Calculated properties

r2SCAN+U run on Li4Fe3Cr3Sb2O16 (Cm) finished: energy of formation = -2.05 eV per atom